1. gas-phase reaction W((CH3)3CN)2(N(CH3)2)2 → W(CH3C(CH3)N)((CH3)3CN)(N(CH3)2)2 + CH3: optB88-vdW//PBE0-D3(BJ) (remark: not checked against measurements) ΔrH(298 K) 274.7 kJ mol⁻¹
2. the gas-phase abstraction AlH(CH3)2 + H → AlH(CH2)(CH3) + H2: CCSD(T)//ωB97X-D3(BJ) ΔrH(298 K) -27.1 kJ mol⁻¹